First-principles data

According to r2SCAN+rVV10, the band of the antisymmetric N-H stretch of NH2 bonded to Mo (one mode per cell) at the reacting site after the step O-MoCl4* + NH3 → O-MoCl3(NH2)* + HCl (earlier: MoCl5 binds at O-H and loses Cl as HCl) on α-cristobalite SiO2(101) surface with 4.9 single silanol groups per nm² (in-plane cell area of 1.6 nm²) (remark: the product may have lower forms) has a ⟨d⟩ of the stretching bonds of 1.016 Å and a longitudinal Cartesian force constant between the bonded atoms of 40.8 eV/Å².
At the rev-vdW-DF2 level, an isolated Se adatom on a freestanding 2H-phase WSe2 monolayer biaxially stretched by 4% (remark: not checked against measurements) shows a neutral-state formation energy with the Se chemical potential set to elemental solid Se of 1.38 eV, a formation energy at q = 0 under tungsten-rich conditions of 2.05 eV and a formation energy at q = 0 under selenium-rich conditions of 1.38 eV.
According to r2SCAN, the Os2Al3-type Ru2Al3(110) / 4 atomic planes of hcp Ru(0001) / Os2Al3-type Ru2Al3(110) junction (bottom layer first, near-coincidence cell with 3, 15 and 3 surface unit cells, strain no more than 2.3%, twist angles between neighbouring crystals' close-packed directions θ1 = 25°, θ2 = 25°) (remark: an idealized interface) has a net QTAIM charge per unit area of the lower Ru2Al3 of 4.6 e/nm², an electrons lost per unit area by the Ru (Bader analysis, negative if gained) of -8.6 e/nm² and a net Bader charge per unit area on the top Ru2Al3 of 4.0 e/nm².
According to harmonic transition-state theory on optB88-vdW//rev-vdW-DF2, the reaction Al(N(CH3)2)2(CH3)* → Al(N(CH3)2)(CH3)* + N(CH3)2* on Al-terminated Al3Ti(110) (remark: the same calculation in rev-vdW-DF2 missed its lab check on barriers) has a log10 kf(200 °C) in s⁻¹ of 4.8, a log10 kf(300 °C) in s⁻¹ of 6.3, a log10 kf(400 °C) in s⁻¹ of 7.3, a log10 of the reverse rate constant in s⁻¹ at 300 °C, per site at unit coverages of 5.1 and a log10 of the reactive sticking coefficient at 300 °C of 0.0.
At the CCSD(T)//ωB97X-D3(BJ) level, the gas-phase EI fragmentation CHFBr2 + e⁻ → [CHBr2]⁺ + F + 2e⁻ shows a thermodynamic threshold (T = 0 K) of 12.64 eV.
At the ωB97M(2)//PBE0-D3(BJ) level, the gas-phase reaction CuCp(C2Me2) → CuCp + butyne (C2Me2: 2-butyne, butyne: 2-butyne) (remark: this method missed its lab check) shows a bond dissociation energy at 298 K (as an enthalpy) of 187.5 kJ/mol.
According to TASK, interstitial H near the interface of HfO2/SiO2 on Si(001) (6.5 Å into the Si from interface 1, the upper (001) face of Si against SiO2, bonded to 2 Si at charge +1, bonded to 1 Si at charge -1) (remark: one site in one model; a metastable level in HSE06; the same calculation in HSE06 missed its lab check) has a (0/-1) charge transition level above the Si VBM of 0.61 eV.
According to transition-state theory on rev-vdW-DF2//r2SCAN+rVV10, the etch step (*Ge)SiHF2 + H2O(g) → *GeH + SiHF2(OH)(g) (H2O breaking the last Si-Ge back bond) on Ge(111), with one H on each top Ge atom (1.25 nm² cell) (remark: r2SCAN+rVV10 missed its lab check on barriers) has a log10 reaction rate (s⁻¹ per free site, from gas, 1 Torr, 25 °C) of -11.9, a log10 reaction rate (s⁻¹ per free site, from gas, 1 Torr, 250 °C) of -6.2, a log10 reaction rate (s⁻¹ per free site, from gas, 1 Torr, 600 °C) of -3.0, a common logarithm of the rate coefficient in s⁻¹ for crossing the barrier from the adsorbed state at 25 °C of -4.5 and a common logarithm of the rate coefficient in s⁻¹ for crossing the barrier from the adsorbed state at 250 °C of 2.4.
According to ωB97M-V//ωB97X-D3(BJ), the gas-phase ion-pair formation e⁻ + BCpCl2 → BCl2⁺ + Cp⁻ + e⁻ (remark: not checked against measurements) has a thermodynamic threshold (T = 0 K) of 9.11 eV.
At the DD-PBE0 on HSE06 geometries level, a Mg–N defect pair (MgHf–NO) in monoclinic HfO2 (#14) (charge +2, spin 1/2, on the O site with 3 Hf at a mean 2.08 Å, about C1 symmetry, nucleus: Hf with 7 O at 2.03 to 2.44 Å, 3.51 Å from the atom with the most spin) shows an atomic spin population (Voronoi partitioning) of 0.004 electrons.
According to LAK ΔSCF on r2SCAN geometries, an O atom (neighbours Ga at 1.90 Å (which has 5 O), Ga at 1.91 Å (5 O), In at 2.16 Å (6 O), In at 2.26 Å (6 O)) in amorphous InGaZnO4 (a-InGaZnO4) (defect-free, melt-quenched sample 8) (remark: not checked against measurements; a learned potential made the glass) has a XPS chemical shift ΔEb of the O 1s level relative to its mean in the defect-free film of 0.03 eV.
According to PBEsol, one Mn adatom on Cl/Si(100)-(2×1) with Cl–Si–Si–Cl dimers (remark: the same calculation in r2SCAN+rVV10 missed its lab check on metal adatoms; the adatom is metastable, as it's lower once it enters or rearranges the surface) has an adatom binding energy relative to the free atom (negative = bound) of -2.061 eV.
At the DD-PBE0 on HSE06 geometries level, interstitial Fe (Fe(i)) in wurtzite GaN (charge +1, spin 3/2, about C3v symmetry, nucleus: Ga with 4 N at 1.92 to 2.01 Å and 1 Fe at 2.53 Å, 2.53 Å from the atom with the most spin, mean of 3 alike) (remark: the sign means little, as η is near 1) shows a ⁶⁹Ga quadrupole coupling constant of -18.2 MHz.
At the rev-vdW-DF2 level, the reaction RuCl4* + AlH2* → AlH2Cl* + RuCl3* on Ru(0001) (remark: this method puts whole depositions too far uphill) shows a ΔE_rxn (species adsorbed separately) of -0.36 eV.
According to harmonic transition-state theory on r2SCAN+rVV10//rev-vdW-DF2, CHCC(a) → CH(a) + C2(a) at the Si-terminated TaSi2(10-12) surface (remark: the same calculation in rev-vdW-DF2 missed its lab check on barriers; the surface itself rearranges) has a log10 kf(200 °C) in s⁻¹ of -2.2, a log10 kf(300 °C) in s⁻¹ of 0.4 and a log10 kf(400 °C) in s⁻¹ of 2.3.
At the HSE06 level, Al substituting for Mo (AlMo) in 2H-MoSe2 (#194) (remark: not checked against measurements) shows an acceptor level (0/−1) above Ev of 0.52 eV, an acceptor level (0/−1) below Ec of 0.89 eV, a double acceptor level (−1/−2) above Ev of 0.96 eV and a double acceptor level (−1/−2) below Ec of 0.46 eV.
According to HSE06, Fe on Si's site in Si2N2O (Cmc21) (charge +1, spin 3/2, about C1 symmetry, nucleus: N with 2 Si at 1.76 to 1.77 Å and 1 Fe at 1.79 Å, 1.79 Å from the atom with the most spin) (remark: the ground state is unsure) has a ¹⁴N Fermi contact hyperfine constant of 0.79 MHz, a nitrogen-14 anisotropic hyperfine parameter (A∥ − a)/2 of -4.88 MHz, an e²Qq/h (¹⁴N) of 3.07 MHz, an electric field gradient asymmetry parameter of 0.47, an atomic spin population (Voronoi partitioning) of -0.186 electrons and a local s-channel spin population (PAW-sphere projection) of -0.003 electrons.
According to CCSD(T)//ωB97X-D3(BJ), the gas-phase dissociative ionization e⁻ + SiCl(OEt) → Si(OEt)⁺ + Cl + 2 e⁻ (remark: not checked against measurements) has a thermodynamic threshold (T = 0 K) of 10.71 eV.
According to HSE06, interstitial Cl (Cl(i)) in ceria (CeO2) (#225) has a nearest-neighbour distance dNN of Cl (neighbour: O), charge +5 of 1.65 Å, a nearest-neighbour distance dNN of Cl (neighbour: O), charge +3 of 1.57 Å, a nearest-neighbour distance dNN of Cl (neighbour: O), charge +1 of 1.67 Å and a nearest-neighbour distance dNN of Cl (neighbour: O), charge -1 of 2.56 Å.
According to PBEsol, diffusion of the interstitial H in bulk CsCl-type IrAl (remark: not checked against measurements) has an Em of 0.56 eV.
At the transition-state theory on optB88-vdW//r2SCAN+rVV10 level, the reaction CF3C2H4SH → C3H4F3S* + H* (by S-H scission) on clean (110) surface of tungsten (surface cell area 1.13 nm², p = 10 Pa) (remark: r2SCAN+rVV10 missed its lab check on sticking probabilities; an upper limit; no saddle was found) shows a lg of the reactive collision probability at the surface at 250 °C of 0.0.
According to r2SCAN with HSE06 band edges, P substituting for In (PIn) in cubic In2O3 (substitutional on Wyckoff site 24d with 6 oxygen atoms around it at a mean 2.19 Å, each species in equilibrium with its pure element) (remark: not checked against measurements) has a formation energy with the Fermi level at midgap of -2.29 eV and an equilibrium charge state for a mid-gap Fermi level of 2 e.
At the HSE06-D3(BJ)//r2SCAN+rVV10 level, the ligand transfer F* + Hacac → acac* + HF, which hands acac to the added Al atom (originally bonded to 5 F) on α-AlF3(01-12) with a single AlF3 ad-unit (surface area of 1.92 nm² per cell) (remark: r2SCAN+rVV10 missed its lab check on barriers; a higher saddle may lie on the way; a lower path may exist; the barrier may be largely the molecule's release from another site; the saddle may be that of another motion) shows an Ea from the adsorbed state of 1.81 eV, an energy of the TS referenced to the separated reactants of -0.35 eV, a reverse barrier from the adsorbed products of 0.98 eV and an overall barrier including desorption (largest rise from any state to a later one) of 1.81 eV.
According to transition-state theory on ωB97M-V//PBE0-D3(BJ), the gas-phase reaction TeEt2 → TeHEt + C2H4 (remark: not checked against measurements; spin-contaminated) has a log10 of the high-pressure-limit rate constant in s⁻¹ at 200 °C of -14.6, a log10 of the high-pressure-limit rate constant in s⁻¹ at 300 °C of -9.6 and a log10 of the high-pressure-limit rate constant in s⁻¹ at 400 °C of -6.1.